Simulation summary

At the transition-state theory on rev-vdW-DF2//r2SCAN+rVV10 level, the reaction Si-H* + BuSH → Si-SBu* + H2 (BuSH = butanethiol) on (101) surface of α-cristobalite SiO2 with 4.9 Si–H bonds per nm² (1.63 nm² cell, gas at 10 Pa) (remark: not checked against measurements) shows a log10 of the first-order rate constant for desorption of the gaseous product in s⁻¹ at 250 °C of 11.2. According to transition-state theory on r2SCAN+rVV10, the reaction N-H* + RuCp2 → N-Ru(C5H5)* + CpH (RuCp2 = bis(cyclopentadienyl)ruthenium) at a full inhibitor layer of butanal (bound by butanal → C4H8O*; 0.9 per nm²) on a-Si3N4 with 4.3 NH2/nm² and 4.3 NH/nm² (1.16 nm² cell, gas at 10 Pa) (remark: not checked against measurements; its edge-sharing tetrahedra may be unusually reactive; one patch of a glass that a learned potential made; the slab has a lower form; with estimated vibrations) has a log10 of the first-order rate constant for desorption of the gaseous product in s⁻¹ at 250 °C of 7.7 and a decadic logarithm of the reaction probability per incident molecule at 250 °C of -20.4. At the transition-state theory on r2SCAN+rVV10 level, the reaction O-H* + MoO2Cl2 → O-MoO2Cl* + HCl at a full inhibitor layer of trimethoxy(propyl)silane (bound by Si(nPr)(OMe)3 + H* → SiC5H13O2* + CH4O; 2.0 per nm²), less one molecule per cell, on a-TiO2 slab with 4.1 surface OH per nm² (1.46 nm² cell, gas at 10 Pa) (remark: not checked against measurements; one patch of a glass that a learned potential made; with estimated vibrations) shows a log10 of the first-order rate constant for desorption of the gaseous product in s⁻¹ at 400 °C of 12.5 and a decadic logarithm of the reaction probability per incident molecule at 400 °C of -3.0. According to transition-state theory on r2SCAN+rVV10, the reaction C6H11O* + H* → C6H12O at a full inhibitor layer of 3-hexyne (bound by hexyne + H* → C6H11*; 2.8 per nm²) on OH-covered Cu2O(100) (5.6 bridging OH per nm²), a model for native Cu oxide (1.43 nm² cell) (remark: this method missed its lab check on layers' densities and losses) has a log10 of the first-order rate constant for desorption of the gaseous product in s⁻¹ at 250 °C of 5.5. According to transition-state theory on r2SCAN+rVV10, the reaction C2H6ClOSi* + H* → C2H7ClOSi at a full inhibitor layer of dichlorodimethylsilane (bound by SiMe2Cl2 + H* → SiC2H6Cl* + HCl; 3.6 per nm²) on a-Al2O3 slab with 7.2 surface OH per nm² (1.11 nm² cell) (remark: this method missed its lab check on layers' densities and losses; one patch of a glass that a learned potential made; the slab has a lower form) has a log10 of the first-order rate constant for desorption of the gaseous product in s⁻¹ at 250 °C of 12.1. At the transition-state theory on HSE06-D3(BJ)//r2SCAN+rVV10 level, the reaction Si-H* + MoCl5 → Si-MoCl4* + HCl on H-passivated Si(100)-2×1 with each dimer atom bonded to one H (1.18 nm² cell, gas at 10 Pa) (remark: not checked against measurements; with estimated vibrations) shows a log10 of the first-order rate constant for desorption of the gaseous product in s⁻¹ at 250 °C of 13.0. According to transition-state theory on r2SCAN+rVV10, the reaction C6H13* → C6H12 + H* at a full inhibitor layer of hexanethiol (bound by HexSH → C6H13* + S* + ½ H2; 2.6 per nm²) on pristine Mo(110) (1.54 nm² cell) (remark: this method missed its lab check on layers' densities and losses) has a log10 of the first-order rate constant for desorption of the gaseous product in s⁻¹ at 250 °C of 6.7. According to transition-state theory on optB88-vdW//r2SCAN+rVV10, the reaction O-H* + SiMe3(NMe2) → O-SiMe3* + HNMe2 (SiMe3(NMe2) = (dimethylamino)trimethylsilane) on amorphous Si2N2O surface model with NH2, OH and NH groups at respective areal densities of 1.7, 3.4 and 3.4 nm⁻² (1.18 nm² cell, gas at 10 Pa) (remark: not checked against measurements; its edge-sharing tetrahedra may be unusually reactive; one patch of a glass that a learned potential made; the slab has a lower form) has a log10 of the first-order rate constant for desorption of the gaseous product in s⁻¹ at 250 °C of 12.4. At the transition-state theory on r2SCAN+rVV10 level, the reaction C4H9O2* + H2 → C4H10O2 + H* at a full inhibitor layer of butanal (bound by butanal + H* → C4H9O*; 3.0 per nm²) on hydroxylated ZrO2(-111) in the monoclinic phase, with 4.5 bridging OH/nm² (1.33 nm² cell, gas at 10 Pa) (remark: this method missed its lab check on layers' densities and losses; the reference surface relaxed to a lower form) shows a log10 of the first-order rate constant for desorption of the gaseous product in s⁻¹ at 250 °C of 3.8 and a decadic logarithm of the reaction probability per incident molecule at 250 °C of -23.0. At the transition-state theory on optB88-vdW//r2SCAN+rVV10 level, the reaction O-H* + Ru(EtCp)2 → O-Ru(EtCp)* + EtCpH (Ru(EtCp)2 = bis(ethylcyclopentadienyl)ruthenium) at a full inhibitor layer of butylphosphonic acid (bound by BuPO3H2 + OH* → PC4H10O3* + H2O; 3.3 per nm²), less one molecule per cell, on a-HfO2 slab with 6.7 surface OH per nm² (1.19 nm² cell, gas at 10 Pa) (remark: not checked against measurements; one patch of a glass that a learned potential made; with estimated vibrations) shows a log10 of the first-order rate constant for desorption of the gaseous product in s⁻¹ at 250 °C of 12.4.